DFT results

cadmium zinc bromide Cd₃ZnBr₈, sheet; AM05; E_vac − E_CBM: 3.3 eV
cubic manganese cobalt gallium carbide Mn₈Co₁₃Ga₂C₆ in Fm3̄m; DFT-PBE; ΔH_f: 0.1 eV atom⁻¹
trigonal Al₃NP₂ in P3m1; DFT-r2SCAN; elastic Debye temperature θ_D: 599.2 K
monoclinic hafnium tantalum carbide Hf₂TaC₃ in C2/m, C2/m atomic arrangement with 44% mixed pairs; r2SCAN+rVV10; density of electronic states g(E) within roughly 0.4 eV on either side of the Fermi level: 0.205 states/eV per atom
hexagonal tin(IV) oxide in P6₄22; AM05 (remark: doubtful); m_h* (harmonic average over directions): 6.512 mₑ
orthorhombic In₃B₂AlSb₆ in C222; SevenNet-0 (machine-learned potential) (remark: doubtful: it relaxed to a cell whose proportions differ from the given one's by over 8%); isotropic shear modulus μ (Hill approximation): 10.63 GPa; E_VRH: 29.63 GPa; polycrystalline Poisson's ratio ν (Hill average): 0.394; calculated Vickers hardness (empirical relation): 1.605 GPa; v_L (polycrystal): 3.305 km s⁻¹; transverse sound velocity v_t of the polycrystalline aggregate: 1.383 km s⁻¹
trigonal potassium lithium iron fluoride K₂LiFeF₆ in P3̄m1; AM05; volume: 15 Å³ per atom
tetragonal Sc₂O₂Te in I4/mmm, +2% [001] uniaxial strain; DFT-PBE; elastic strain energy: 2.552 meV per atom; stress along the uniaxial loading direction (positive for tension): 2.568 GPa
rhombohedral niobium zirconium nitride Nb₄ZrN₅ in R3̄m, with the lattice vectors of Hf₄ZrN₅; DFT-PBEsol; density of electronic states g(E) within roughly 0.2 eV on either side of the Fermi level: 0.468 states/eV per atom
monoclinic Si₃Ge₃P₈ in Pm; DFT-PBE; ΔH_f: 0.1 eV atom⁻¹
hexagonal SbB₇N₈ in P6̄m2; PBE+D3(BJ); density: 3.002 g/cc; average nearest-neighbour interatomic distance: 1.608 Å; cell parameter a: 2.784 Å; cell parameter along the c axis: 25.50 Å; average nearest-neighbor distance at the 3-coordinate Sb site: 1.607 Å
zirconium tin sulfide ZrSnS₄, sheet; HSEsol; calculated minimum vertical band gap: 1.791 eV
monoclinic ruthenium cobalt nickel silicide RuCo₂NiSi₈ in P2/m, biaxial ε_∥ = -1%, (001) plane; GFN1-xTB (tight binding); volume: 15 Å³ per atom
VSeTe, sheet; r2SCAN+rVV10; net magnetic moment μ: 0.3 μ_B/atom
monoclinic indium aluminum nitride In₃AlN₄ in Cm; DFT-PBEsol; volume: 14 Å³ per atom
orthorhombic Na₄Au₂SbAs in Amm2, biaxial ε_∥ = -0.75%, (100) plane; DFT-PBE; first-shell Au bond distance (max.): 3.026 Å; out-of-plane strain ε_⊥ for the (100) orientation: 0.643 %